Simulation summary

SnGeSe₂ (R3m, rhombohedral) (temperature: 300, bands: hse06, carriers: holes, doping: 19) was studied in AMSET without the carriers' screening of phonons (r2SCAN's bands fitted to HSE06's, with spin-orbit coupling), where its share of polar phonons in the pure crystal's scattering of holes at 300 K equals 65 %, its rate at which polar phonons scatter holes in the pure crystal at 300 K equals 28.9 per ps, its conductivity with 10¹⁹ holes per cm³ at 300 K by AMSET equals 228 S/cm and its Seebeck coefficient with 10¹⁹ holes per cm³ at 300 K by AMSET equals 298 μV/K.
NaBaBi (P-62m) was studied in AMSET without the carriers' screening of phonons (r2SCAN's bands fitted to HSE06's, with spin-orbit coupling), where its share of polar phonons in the pure crystal's scattering of holes at 300 K equals 99 %, its ratio of the best axis's peak power factor with holes at 300 K by AMSET to the worst axis's at that doping equals 3.8, its peak power factor with holes at 300 K by AMSET along the best axis equals 3.8 μW/(cm K²), its conductivity with 10¹⁹ holes per cm³ at 300 K by AMSET equals 70 S/cm and its mobility with 10¹⁹ holes per cm³ at 300 K by AMSET equals 44 cm²/(V s).